DFT results

With HSE06, we obtain for Al$_{10}$MgO$_{16}$ (space group Cm) (remark: with a line 95% as strong at 489 cm⁻¹) a HSE06 frequency of the strongest IR mode of 527 cm^-1.
Calculations on Ga$_{2}$CuZr (space group P4/mmm) with r2SCAN yield an elongation of the crystal's equilibrium form of 1.13, a flatness of the equilibrium crystal habit of 1, an area-averaged γ of the equilibrium crystal shape (ECS) of 1.69 J m-2, a nanoparticle formation energy (size 5 nm) of -0.264 eV per atom and a sphericity (Wulff construction) of 0.98.
Calculations on Ti$_{8}$C$_{3}$N$_{2}$ (space group C2/m) with PBEsol yield a ρ of 4.85 g/cm³, an energy relative to competing phases of 15 meV/atom and a DOS at the Fermi level of 0.44 per eV per atom.
Calculations on PrRbB$_{12}$O (space group Imm2) (nonmagnetic calculation) with r2SCAN yield a V/N of 10.9 A^3/atom.